HSE06 run on orthorhombic CsSr2SbO5 (#71) finished: median photon energy of the optical transitions = 11.36 eV